Hf$_4$GaSi in I422, No. 97 | WC | atomic volume 18.9 Å3/atom
Ge$_2$SSe$_3$ in C2/m, No. 12 | r2SCAN+rVV10 | atomic volume 22.3 Å3/atom
HfCoNiGa in Imm2, No. 44 | BEEF-vdW | atomic volume 13.9 Å3/atom
BaRu$_2$GeP in I4mm, No. 107 | LDA | atomic volume 19.2 Å3/atom